Computed values

Calculations on HfTi2N4 (Pnma) with DFT (r2SCAN) yield a crystal density of 7.66 g/cm^3, an energy above the convex hull of competing phases of 76 meV per atom and a crystal binding energy relative to isolated atoms of 6.67 eV per atom.
With DFT (r2SCAN), we obtain for Li2CaSiO4 (I-42m) a crystal density of 2.96 g/cm^3, an energy above the convex hull of competing phases of -18 meV per atom and a crystal binding energy relative to isolated atoms of 5.55 eV per atom.
With DFT (LDA), we obtain for TiS (P-6m2) a crystal density of 4.75 g/cm^3, an energy above the convex hull of competing phases of -172 meV per atom and a density of states at the Fermi level of 0.16 per eV per atom. Experiment gives TiS (hexagonal, P63/mmc) a density of 4.46 g/cm³ (theoretical density).
Calculations on Ag2PbHgTe3S (Cm) with r²SCAN+rVV10 yield a crystal density of 6.82 g/cm^3, an energy above the convex hull of competing phases of 140 meV per atom, a crystal binding energy relative to isolated atoms of 2.67 eV per atom and a density of states at the Fermi level of 0.17 per eV per atom.
With r²SCAN+rVV10, we obtain for K2C2O4 (P21/c) a crystal density of 2.50 g/cm^3 and a crystal binding energy relative to isolated atoms of 5.28 eV per atom.
With PBE0, we obtain for Ca7Mg4VO12 (P3m1) a crystal density of 3.61 g/cm^3 and an energy above the convex hull of competing phases of 83 meV per atom.
With DFT (r2SCAN), we obtain for ScNi3Zn9 (C2/m) a crystal density of 7.57 g/cm^3, an energy above the convex hull of competing phases of -2 meV per atom, a crystal binding energy relative to isolated atoms of 2.66 eV per atom and a density of states at the Fermi level of 0.38 per eV per atom.
With rev-vdW-DF2, we obtain for ScInTe3 (R3m) a crystal density of 5.39 g/cm^3 and an energy above the convex hull of competing phases of 24 meV per atom.
With DFT (r2SCAN), we obtain for Cu8Ga7AlO16 (P1) a crystal density of 5.66 g/cm^3, an energy above the convex hull of competing phases of 178 meV per atom and a crystal binding energy relative to isolated atoms of 4.56 eV per atom.
With DFT (r2SCAN), we obtain for ScV3O9 (C2/c) a crystal density of 2.66 g/cm^3, an energy above the convex hull of competing phases of -3 meV per atom and a crystal binding energy relative to isolated atoms of 6.14 eV per atom.
With r²SCAN+rVV10, we obtain for Sr2Ru3O10 (C2/m) a crystal density of 5.44 g/cm^3, an energy above the convex hull of competing phases of 77 meV per atom and a crystal binding energy relative to isolated atoms of 5.18 eV per atom.
With DFT (r2SCAN), we obtain for ZrNb3Al2C2 (Cm) a crystal density of 6.15 g/cm^3, an energy above the convex hull of competing phases of 10 meV per atom, a crystal binding energy relative to isolated atoms of 6.58 eV per atom and a density of states at the Fermi level of 0.32 per eV per atom.
With DFT (r2SCAN), we obtain for Ti4Co3Ni9 (P-6m2) a crystal density of 8.14 g/cm^3, an energy above the convex hull of competing phases of 23 meV per atom, a crystal binding energy relative to isolated atoms of 5.05 eV per atom and a density of states at the Fermi level of 0.33 per eV per atom.
With r²SCAN+rVV10, we obtain for Rb2Sn2Te3 (C2/c) a crystal density of 4.78 g/cm^3, an energy above the convex hull of competing phases of 57 meV per atom and a crystal binding energy relative to isolated atoms of 3.00 eV per atom.
Calculations on Ca4Hf3TiO12 (I4mm) with r²SCAN+rVV10 yield a crystal density of 5.87 g/cm^3, an energy above the convex hull of competing phases of 131 meV per atom and a crystal binding energy relative to isolated atoms of 6.93 eV per atom.
With DFT (r2SCAN), we obtain for Na2Au4Zn3 (Cmcm) a crystal density of 10.52 g/cm^3, an energy above the convex hull of competing phases of 63 meV per atom, a crystal binding energy relative to isolated atoms of 2.51 eV per atom and a density of states at the Fermi level of 0.32 per eV per atom.
Calculations on TaFe2B2 (I4/mmm) with DFT (r2SCAN) yield a crystal density of 10.46 g/cm^3, an energy above the convex hull of competing phases of 55 meV per atom, a crystal binding energy relative to isolated atoms of 6.38 eV per atom and a density of states at the Fermi level of 0.44 per eV per atom.
With DFT (r2SCAN), we obtain for LiZrS2 (R3m) a crystal density of 3.68 g/cm^3, an energy above the convex hull of competing phases of 62 meV per atom, a crystal binding energy relative to isolated atoms of 5.01 eV per atom and a density of states at the Fermi level of 0.36 per eV per atom.
Calculations on Ba4Rh (Cmce) with DFT (r2SCAN) yield a crystal density of 4.10 g/cm^3, an energy above the convex hull of competing phases of 1 meV per atom, a crystal binding energy relative to isolated atoms of 2.91 eV per atom and a density of states at the Fermi level of 0.70 per eV per atom.
With DFT (r2SCAN), we obtain for MoGeSi (P4/nmm) a crystal density of 7.66 g/cm^3, an energy above the convex hull of competing phases of 41 meV per atom, a crystal binding energy relative to isolated atoms of 5.00 eV per atom and a density of states at the Fermi level of 0.08 per eV per atom.
Calculations on V3W2O12 (Pbcn) with r²SCAN+U yield a crystal density of 4.36 g/cm^3, an energy above the convex hull of competing phases of 85 meV per atom and a density of states at the Fermi level of 0.15 per eV per atom.
Calculations on GeAs2 (Pbam) with r²SCAN+D4 yield a crystal density of 5.09 g/cm^3 and an energy above the convex hull of competing phases of -23 meV per atom.
With r²SCANh, we obtain for Cu16Hg7ZnGe8S32 (Cm) a crystal density of 5.39 g/cm^3 and an energy above the convex hull of competing phases of 3 meV per atom.
With DFT (r2SCAN), we obtain for NaV3O7 (C2) a crystal density of 3.47 g/cm^3, an energy above the convex hull of competing phases of 19 meV per atom and a crystal binding energy relative to isolated atoms of 5.75 eV per atom.
With DFT (r2SCAN), we obtain for Ca2Pt7AlAs3 (I-4m2) a crystal density of 12.10 g/cm^3, an energy above the convex hull of competing phases of 24 meV per atom, a crystal binding energy relative to isolated atoms of 5.17 eV per atom and a density of states at the Fermi level of 0.31 per eV per atom.
With DFT (r2SCAN), we obtain for Ti7Ta8VC16 (P-1) a crystal density of 9.93 g/cm^3, an energy above the convex hull of competing phases of 23 meV per atom, a crystal binding energy relative to isolated atoms of 7.82 eV per atom and a density of states at the Fermi level of 0.31 per eV per atom.
With DFT (r2SCAN), we obtain for CdUO4 (Cmmm) a crystal density of 8.05 g/cm^3, an energy above the convex hull of competing phases of -54 meV per atom and a crystal binding energy relative to isolated atoms of 5.64 eV per atom.
With r²SCAN+rVV10, we obtain for Cu2CdGeSe4 (Pmn21) a crystal density of 5.73 g/cm^3, an energy above the convex hull of competing phases of 6 meV per atom and a crystal binding energy relative to isolated atoms of 3.45 eV per atom. When it is measured, the density is 5.638 g/cm³ (β, orthorhombic).
With DFT (r2SCAN), we obtain for Sc4SbS3 (P63/mmc) a crystal density of 4.26 g/cm^3, an energy above the convex hull of competing phases of 38 meV per atom, a crystal binding energy relative to isolated atoms of 5.28 eV per atom and a density of states at the Fermi level of 0.55 per eV per atom.
With DFT (r2SCAN), we obtain for Ca2PbSi3O9 (P-1) a crystal density of 4.35 g/cm^3, an energy above the convex hull of competing phases of -4 meV per atom and a crystal binding energy relative to isolated atoms of 6.08 eV per atom. Measurements on it find a density of 4.31 g/cm³ (margarosanite).
Calculations on TiSn2O6 (P-421m) with DFT (r2SCAN) yield a crystal density of 6.10 g/cm^3, an energy above the convex hull of competing phases of 31 meV per atom and a crystal binding energy relative to isolated atoms of 5.46 eV per atom.
With r²SCAN+U, we obtain for Mg2MoO4 (Pbca) a crystal density of 4.53 g/cm^3 and an energy above the convex hull of competing phases of 86 meV per atom.